Calculated properties

orthorhombic Hf₃GeO₈ in Cmmm, no. 65, at 6 GPa; DFT (r2SCAN); V/N 10.0 Å^3/atom
GaVO4 in I-4m2; DFT (PBE); V/N 11.3 Å^3/atom
Sn3Ge5 in P3m1, -1% uniaxial strain along [1-100]; GFN1-xTB (tight binding); V/N 27.2 Å^3/atom
tetragonal NaNb₄O₅F in P4/mmm, no. 123, -1% equibiaxial strain in (001); DFT (PBEsol); V/N 12.6 Å^3/atom